BiGa<sub>2</sub>Ni<sub>2</sub>Mg (P-3m1, no. 164) was studied in r2SCAN meta-GGA, where its G-modulus equals 17 GPa and its Young's modulus equals 46 GPa.